crystal & space group & case & theory & result \\
\hline
As4Be2GeSi & P21 & interstitial H (H(i)) & the study of a defect (r2SCAN+rVV10, against HSE06's band edges) & defect formation energy for a midgap Fermi level, minimized over the allowed atomic chemical potentials 1.82 eV \\
NbO4Rb3 (101) & Pnma & - & DFT (r2SCAN) & γ_surf 0.31 J m⁻² \\
Ga3Rh8Ti5 & Cm & - & DFT (r2SCAN) & average volume per atom 14.2 Å^3/atom \\
Ag2HgSiSe2S2 & C2 & - & DFT (r2SCAN) & electronic dielectric permittivity ε_el (r2SCAN meta-GGA) 7.64 \\
Be4O6Th & I-42m & - & hybrid DFT (HSE06) & calculated energy band gap 5.53 eV \\
CuK2Sb & Cmcm & - & the study of doping limits (r2SCAN, against HSE06's band edges) & p-type doping limit relative to the valence band maximum -0.36 eV; E_CBM − E_pin for n-type doping 0.38 eV \\
H2O4SiSr & Cc & - & DFT (r2SCAN) & crystallographic density D_x 3.47 g/cm³; E_compound − E_competing phases -2 meV/atom; cohesive energy (E_coh) 5.23 eV per atom \\
As2BaPb2 & R-3m & - & hybrid DFT (HSE06) & calculated energy band gap 0.10 eV \\
O3PbRa & Pm-3m & - & r2SCAN+rVV10 & average volume per atom 16.1 Å^3/atom \\
Ni4Rh (121) & I4/m & - & DFT (r2SCAN) & γ_surf 2.06 J m⁻² \\
CdGe3Li6S4Se4Te2 & C2 & - & hybrid DFT (HSE06) & calculated minimum direct band gap 2.80 eV; calculated band gap with SOC 2.67 eV \\
MgN4ReSc & R3 & - & hybrid DFT (HSE06) & calculated energy band gap 3.43 eV \\